DFT results

r²SCAN+rVV10 predicts that the etch step (*O)3Si(OH) + H2O(g) → (*O)2Si(OH)2 + *OH (H2O breaking the Si-O back bond, with a neighbouring group of the surface as the proton's relay) on α-cristobalite SiO2(101) slab terminated by 4.9 single Si–OH groups per nm² of surface (periodic slab with a lateral area of 1.63 nm²) (remark: charges from the smooth valence density) has a total Bader charge of the gas-derived atoms at the transition state of -0.05 e and a total Bader charge of the gas-derived atoms in the adsorbed product state of -0.11 e.